First-principles data

According to r²SCAN, Sc3Zr (space group #59) has a magnetisation of 0.13 T and a spin polarisation at Fermi level of -43 %.

According to r2SCAN+rVV10, RbYGeSe3 (space group #11) has a field gradient Vzz (Ge) of -8.15 ×10²¹ V/m², a field gradient's asymmetry (Ge) of 0.32, a quadrupole coupling size (Ge) of 38.6 MHz and a highest NQR line (Ge) of 6.38 MHz.